Simulation summary

Formula & Space group & System & Method & Remark & Marcus capture barrier (electron capture at charge -1) [eV] \\
\hline
HfZrO4 & Pc & Mn on Hf's site, net spin 4 μB at charge -1 and 5 μB at charge -2 & HSE & such barriers missed their lab check, and real ones can be far lower & 0.36 \\